Computed values

[transition-state theory on RPBE with PBEsol's prefactor] a single Sn adatom at an A step (with a square microfacet) of Ru(0001) (remark: the same calculation in r2SCAN+rVV10 missed its lab check on barriers; the prefactor is assumed, and may be tenfold off): exchange rate per path for step descent at 25 °C = 0.24 s⁻¹, exchange rate per path for step descent at 100 °C = 88 s⁻¹, exchange rate per path for step descent at 250 °C = 75000 s⁻¹, exchange rate per path for step descent at 400 °C = 3.2e+06 s⁻¹
[transition-state theory on r²SCAN+rVV10] single Fe adatom at a close-packed step of Ag(100) (remark: this method missed its lab check on barriers; the adatom is metastable, as it's lower once it enters or rearranges the surface; the prefactor is assumed, and may be tenfold off): exchange rate per path for step descent at 25 °C = 5.1e+07 s⁻¹, exchange rate per path for step descent at 100 °C = 4.8e+08 s⁻¹, exchange rate per path for step descent at 250 °C = 6.3e+09 s⁻¹, exchange rate per path for step descent at 400 °C = 2.6e+10 s⁻¹
[transition-state theory on r²SCAN+rVV10] single nickel adatom at an A-type step, with its square microfacet, on Re(0001) (remark: this method missed its lab check on barriers; the prefactor is assumed, and may be tenfold off): exchange rate per path for step descent at 25 °C = 38 s⁻¹, exchange rate per path for step descent at 100 °C = 6200 s⁻¹, exchange rate per path for step descent at 250 °C = 2.1e+06 s⁻¹, exchange rate per path for step descent at 400 °C = 5.2e+07 s⁻¹
[transition-state theory on PBEsol] single silver adatom at an A-type step, with its square microfacet, on Hf(0001) (remark: the same calculation in r2SCAN+rVV10 missed its lab check on barriers; the prefactor is assumed, and may be tenfold off): exchange rate per path for step descent at 25 °C = 6.6e-05 s⁻¹, exchange rate per path for step descent at 100 °C = 0.13 s⁻¹, exchange rate per path for step descent at 250 °C = 700 s⁻¹, exchange rate per path for step descent at 400 °C = 83000 s⁻¹
[transition-state theory on RPBE] single nickel adatom at the B-type step edge, with its triangular microfacet, on cobalt (0001) (remark: the same calculation in r2SCAN+rVV10 missed its lab check on barriers; the prefactor is assumed, and may be tenfold off): exchange rate per path for step descent at 25 °C = 2.1e+08 s⁻¹, exchange rate per path for step descent at 100 °C = 1.4e+09 s⁻¹, exchange rate per path for step descent at 250 °C = 1.2e+10 s⁻¹, exchange rate per path for step descent at 400 °C = 4e+10 s⁻¹
[transition-state theory on RPBE with PBEsol's prefactor] single tantalum adatom at the B-type step edge, with its triangular microfacet, on platinum (111) (remark: the same calculation in r2SCAN+rVV10 missed its lab check on barriers; the adatom is metastable, as it's lower once it enters or rearranges the surface; the program warned about an electronic state; the prefactor is assumed, and may be tenfold off; only a scale, as the barrier is under 3 kT): exchange rate per path for step descent at 100 °C = 2.2e+11 s⁻¹, exchange rate per path for step descent at 250 °C = 4.7e+11 s⁻¹, exchange rate per path for step descent at 400 °C = 7.2e+11 s⁻¹